{"compound": "HfSnSiGeO₈", "space_group": "I4̄m2, #119", "system": "neutral oxygen-site vacancy (2-fold site), 24-atom supercell, referenced to the pure elements", "method": "PBE", "remark": "doubtful: it includes the strain energy of another functional's geometry", "formation energy [eV]": 5.3}
{"compound": "LiAlSi", "space_group": "P4/nmm, #129", "system": "neutral lithium-on-silicon antisite defect, 24-atom supercell, referenced to the pure elements", "method": "PBEsol", "formation energy [eV]": 0.7}
{"compound": "ordered Sn₀.₁₂₅Si₀.₈₇₅", "space_group": "P4̄3m, #215", "system": "neutral tin-on-silicon antisite defect (next to 4 Si), silicon-rich, 32 atoms/cell", "method": "r2SCAN", "formation energy [eV]": -0.3}
{"compound": "NaAg₂", "space_group": "Fd3̄m, #227", "system": "neutral silver-site vacancy, silver-rich, 24 atoms/cell", "method": "MACE-MPA-0 (machine-learned potential)", "formation energy [eV]": 0.7}
{"compound": "HfMoAs₂", "space_group": "Imm2, #44", "system": "neutral oxygen interstitial defect, 36-atom supercell, referenced to the pure elements", "method": "r2SCAN", "remark": "doubtful: it includes the strain energy of another functional's geometry", "formation energy [eV]": -2.2}
{"compound": "ordered K₀.₂Na₀.₈Cl", "space_group": "Immm, #71", "system": "neutral hydrogen interstitial defect, 30-atom supercell, referenced to the pure elements", "method": "PBEsol", "formation energy [eV]": 2.3}
{"compound": "SnGa4Se7", "space_group": "Pc", "system": "neutral Ga vacancy (site 3 of 4), 24-atom cell, from the pure elements", "method": "LDA", "remark": "doubtful: it includes the strain energy of another functional's geometry", "formation energy [eV]": 2.8}
{"compound": "WTaS3Se", "space_group": "P3m1", "system": "neutral Cu interstitial, 36-atom cell, from the pure elements", "method": "r2SCAN+D3(BJ)", "formation energy [eV]": 1.4}
{"compound": "TaWN₂", "space_group": "Pmm2, #25", "system": "neutral tungsten-on-tantalum antisite defect, 32-atom supercell, referenced to the pure elements", "method": "PET-OMat-S (machine-learned potential)", "formation energy [eV]": 2.0}
{"compound": "CuGaGe₂O₆", "space_group": "R3, #146", "system": "neutral copper-site vacancy, 40-atom supercell, referenced to the pure elements", "method": "LDA", "formation energy [eV]": -0.5}
{"compound": "polar orthorhombic ZrO₂", "system": "neutral hydrogen interstitial defect, oxygen-rich, 24 atoms/cell", "method": "SevenNet-l3i5 (machine-learned potential)", "formation energy [eV]": 1.4}
{"compound": "ordered Hf₀.₅Zr₀.₅C", "space_group": "P4/mmm, #123", "system": "neutral zirconium-on-hafnium antisite defect, 32-atom supercell, referenced to the pure elements", "method": "MACE-MPA-0 (machine-learned potential)", "formation energy [eV]": 0.3}
{"compound": "In₃P₂Sb", "space_group": "P2, #3", "system": "neutral indium-on-phosphorus antisite defect (site 3 of 3), 24-atom supercell, referenced to the pure elements", "method": "PET-OMat-S (machine-learned potential)", "formation energy [eV]": 1.5}
{"compound": "Nb₃Rh", "space_group": "Pm3̄n, #223", "system": "neutral niobium-site vacancy, rhodium-rich, 32 atoms/cell", "method": "PBE", "formation energy [eV]": 2.5}
{"compound": "In4Ga3AlN8", "space_group": "Cm", "system": "neutral Cu interstitial, 32-atom cell, from the pure elements", "method": "PBEsol", "formation energy [eV]": 3.5}
{"compound": "CoNiGe₂", "space_group": "Pmn2₁, #31", "system": "neutral cobalt-site vacancy, 32-atom supercell, referenced to the pure elements", "method": "PBEsol", "remark": "doubtful: it includes the strain energy of another functional's geometry", "formation energy [eV]": 1.2}